DFT results

At the r2SCAN meta-GGA level, orthorhombic YNiAs [Cmcm] shows a calculated energy gap of 0.00 eV.
According to DFT-LDA, cubic ordered CdSe0.25S0.75 [P-43m] has a calculated energy gap of 0.72 eV.
At the vdW-DF-cx level, tetragonal NbTa8 [I4/mmm] shows a calculated energy gap of 0.00 eV.
At the HISS+SOC level, the (100) orthorhombic Rb2PtTe2 surface [Immm] (thickness t = 10.0 Å) shows a calculated energy gap of 0.00 eV.
At the DFT-LDA level, the (11-20) rhombohedral V2ZnN surface [R-3m] (thickness t = 8.6 Å) shows a calculated energy gap of 0.00 eV.
At the DFT (PBEsol) level, In6Al2N4As3P [Cm] shows a calculated energy gap of 0.00 eV.
At the r2SCAN meta-GGA level, orthorhombic TiNb5CoNi5 [Imm2] shows a calculated energy gap of 0.00 eV.
According to r2SCAN meta-GGA, the (11-20) trigonal NaRhS2 surface [P-3m1] (thickness t = 7.2 Å) has a calculated energy gap of 0.55 eV.